Compound; Case; Method; Remark; Height h of B above the top atoms of the bare surface [angstrom]; Nearest B–Si separation [angstrom]; Bader charge of the boron atom [e]
subsurface boron occupying an interstitial position in Si-terminated ZrSi2(021); axes c < a < b, 1.6×10¹⁴ B atoms/cm², most stable site 2.58–5.16 Å deep; rev-vdW-DF2; metastable, as a structure with a displaced host atom lies lower; -5.78; 2.04; -1.25